{"compound": "BaSrZr2O6", "space_group": "#160", "system": "P = 5 GPa", "method": "DFT-PBEsol", "cell parameter a [Å]": 5.819, "c lattice constant [Å]": 14.29, "mass per unit volume [g/cm^3]": 5.987, "average nearest-neighbor distance [Å]": 2.192, "shortest Sr–neighbor distance in the first coordination shell [Å]": 2.732, "d_max from Sr to its first coordination shell [Å]": 2.732}
{"compound": "Fe3CoPd2", "space_group": "#12", "method": "PBEsol+DMFT", "largest long-lived d-shell local moment in the paramagnetic state [Bohr magnetons]": 2.538, "maximum equal-time d-shell moment [Bohr magnetons]": 2.765}
{"compound": "Hf2MnOs3", "space_group": "#166", "method": "DFT-r2SCAN", "mass per unit volume [g/cm^3]": 16.81, "average nearest-neighbor distance [Å]": 2.680, "cell parameter a [Å]": 5.243, "c lattice constant [Å]": 12.23, "average nearest-neighbor distance at the 6-coordinate Os site [Å]": 2.594}
{"compound": "Cu2MoSe4", "space_group": "#121", "system": "[100]–[001] shear strain: +3.6%", "method": "DFT-HSE06", "calculated direct band gap [eV]": 1.798, "median optical transition energy E_med [eV]": 4.174}
{"compound": "K4HgP2", "space_group": "#166", "system": "biaxially strained by +1% in the (11-20) plane, cell otherwise fixed", "method": "CHGNet 0.3.0 (machine-learned potential)", "strain-induced change in total energy [meV atom⁻¹]": 0.677, "average in-plane normal stress (+ tensile, − compressive) [GPa]": 0.301}
{"compound": "BeZn2SeTe2", "space_group": "P3m1", "method": "DFT-r2SCAN", "bulk modulus K [GPa]": 57}
{"compound": "TiZnSn", "space_group": "#194", "system": "lattice parameters set to TiZnAl values", "method": "r²SCAN+D3(BJ)-ATM", "calculated E_gap [eV]": 0.00}
{"compound": "NaZnSeH", "space_group": "R-3m", "method": "DFT (LDA)", "CBM effective mass [m₀]": 0.18}
{"compound": "CsNiRhCl6", "space_group": "#162", "system": "[11-20]–[1-100] shear strain: +3%", "method": "DFT-PBEsol", "calculated E_gap [eV]": 0.00}
{"compound": "C6H6N2OSe2", "space_group": "P21", "method": "MN12-SX", "calculated direct band gap [eV]": 2.074}
{"compound": "O", "space_group": "#139", "system": "P = 6 GPa", "method": "TPSS", "DOS within ~0.2 eV of EF [states/eV per atom]": 0.352, "average electron speed at the Fermi level [10⁵ m/s]": 6.028}
{"compound": "C4H12I4N2", "space_group": "#2", "system": "P = 6 GPa", "method": "DFT-HSE06", "remark": "without LO-TO splitting", "ω_max(Γ) [cm⁻¹]": 3287}